a-InGaZnO4, Zn atom (bonded to 5 O; 3.70 Å from the defect) at interstitial H (charge +1; as a hydroxyl; nearest metals Zn at 2.2 Å, In at 2.5 Å, In at 2.6 Å, Ga at 2.6 Å and In at 2.7 Å)
functional: r2SCAN
remark: not checked against measurements; a learned potential made the glass; without the cell's charged background, about 0.2 eV higher per unit of positive charge; with the core hole its sign may differ
initial-state Zn 1s core-level binding energy shift relative to the Zn average in the defect-free film: -0.12 eV
initial-state ΔBE(Zn 1s) vs. the same atom without the defect: 0.04 eV